First-principles data

formula  space group  system  method  remark  result
face-centered cubic Rh  -  Vac<sub>Rh</sub>-mediated Sn<sub>Rh</sub> diffusion, path: the lowest for long-range travel  PBEsol  this method missed its lab check  migration barrier at a hydrostatic volumetric strain of -1.5% 2.267 eV; migration barrier at a hydrostatic volumetric strain of +1.5% 2.110 eV; lowest migration barrier over all orientations under -2% biaxial strain in the (111) plane 2.274 eV; lowest migration barrier over all orientations under +2% biaxial strain in the (111) plane 2.001 eV; migration energy at -1% strain under uniaxial stress along [100], most favorable orientation 2.134 eV; migration energy at +1% strain under uniaxial stress along [100], most favorable orientation 2.063 eV
wurtzite GaN  P63mc  H migration by the interstitial mechanism, path: the lowest for long-range travel within one plane, charge +1  r2SCAN  a rival form or path lies close; not checked against measurements  migration barrier at a hydrostatic volumetric strain of -1.5% 0.928 eV; migration barrier at a hydrostatic volumetric strain of +1.5% 1.088 eV; migration energy at -2% biaxial strain in the (001) plane 0.819 eV; migration energy at +2% biaxial strain in the (001) plane 1.166 eV; migration energy at -1% strain under uniaxial stress along [100], most favorable orientation 0.909 eV; migration energy at +1% strain under uniaxial stress along [100], most favorable orientation 1.004 eV
diamond cubic Si  -  Vac<sub>Si</sub>-mediated Al<sub>Si</sub> diffusion, path: the lowest for long-range travel, charge 0  r2SCAN  this method missed its lab check  migration barrier at a hydrostatic volumetric strain of -1.5% 1.573 eV; migration barrier at a hydrostatic volumetric strain of +1.5% 1.528 eV; lowest migration barrier over all orientations under -2% biaxial strain in the (001) plane 1.551 eV; lowest migration barrier over all orientations under +2% biaxial strain in the (001) plane 1.503 eV; migration energy at -1% strain under uniaxial stress along [110], most favorable orientation 1.546 eV; migration energy at +1% strain under uniaxial stress along [110], most favorable orientation 1.541 eV